Computed values

amorphous MoO3 slab model of molybdenum native oxide with 4.1 OH/nm² compared to an amorphous SiO2 slab with 4.1 OH/nm², initial uptake of Mo(C6H6)2 with no inhibitor, under 10 Pa of precursor; transition-state theory on r2SCAN+rVV10 (no better than guessing on published processes) (remark: this method missed its lab check on sticking probabilities; first steps on ideal surfaces, not a film's selectivity; one patch of a glass that a learned potential made; the limits are for a further step that takes 1 s or no time; the slab has a lower form; this approach missed its lab check on selectivity; uptake on SiO2 may be too low; uptake on oxidised Mo may be too high); log₁₀ of uptake rate on oxidized Mo over SiO2 (lower limit, 150 °C): 4.4; log₁₀ of uptake rate on oxidized Mo over SiO2 (lower limit, 250 °C): 4.4; log₁₀ of uptake rate on oxidized Mo over SiO2 (lower limit, 350 °C): 4.4; upper limit of log10 of the uptake rate on oxidised Mo over that on SiO2 at 150 °C: 7.3; upper limit of log10 of the uptake rate on oxidised Mo over that on SiO2 at 250 °C: 9.4; upper limit of log10 of the uptake rate on oxidised Mo over that on SiO2 at 350 °C: 10.7